First-principles data

## Cr3N2 (R-3m), -2.4% [1-100] uniaxial strain, lateral dimensions fixed
PBEsol+DMFT results
largest persistent d-electron local moment in the paramagnet: 0.242 μ_B
largest instantaneous d-shell moment m_inst: 1.940 μ_B
effective mass enhancement: 1.363